Compound & System & Theory & Remark & Result \\
\hline
anatase TiO$_2$(001) hydroxylated to 4.7 terminal OH groups/nm² & surface Ti atom (bonded to 5 O, and to O of the adsorbate; 1.6 Å below the adsorbate-free surface's top heavy atom) beside intact adsorbed H2O2, coverage 0.78 per nm² & PBEsol ΔSCF on r2SCAN+rVV10 geometries & the real surface's full reconstruction is left out; its calibration, in a metal, may not carry over; less sure for a transition metal in a compound & Ti 2p3/2 core-level binding energy (CLBE, from the surface's pre-adsorption vacuum level, aligned to one measured peak) 463.04 eV \\
bare TiN(100) & surface Ti atom (bonded to 5 N, and to N of the adsorbate; 0.1 Å below the adsorbate-free surface's top heavy atom; one of 2 alike) beside the adsorbed product of the step SiH2(NEt2)2 → SiH2(NEt2)* + NEt2*, coverage 0.86 per nm² & PBEsol ΔSCF on r2SCAN+rVV10 geometries & its lab check passed, but had no case like this; the program warned about the relaxation's electronic state; its calibration, in a metal, may not carry over; the product may have lower forms & Ti 2p3/2 core-level binding energy relative to E$_F$ (calibrated against one experimental peak) 454.79 eV \\
amorphous ZrO$_2$ layer between (001)-oriented TiN electrodes with an additional 5.2 oxygen atoms per square nanometre & Ti atom (bonded to 3 O at 1.90 to 2.24 Å and 4 N at 2.01 to 2.64 Å; bonded to the added O; 0.5 Å outside the electrode's outer plane) at O on N's site (in the electrode's outer plane) in a stack & r2SCAN ΔSCF & atoms' shifts narrowly missed their lab check; one small model of the interface & Ti 2p3/2 BE (vs. E$_F$, calibrated to one measured line) 456.34 eV; Ti 2p binding energy shift with respect to the average peak position within the electrode without the defect 1.26 eV \\
clean C54-TiSi$_2$(001) & surface Ti atom (bonded to 8 Si, and to I of the adsorbate; level with the adsorbate-free surface's top heavy atom; one of 4 alike) beside reacted SiI4 (split into Si (on Si and Ti) and 4 × I (on Ti)), coverage 0.64 per nm² & RPBE ΔSCF on r2SCAN+rVV10 geometries & its lab check passed, but had no case like this; the thin slab distorts; the surface is metastable, as it has a lower form; its calibration, in a metal, may not carry over; other products may be lower & Ti 2p3/2 core-level binding energy relative to E$_F$ (calibrated against one experimental peak) 454.02 eV \\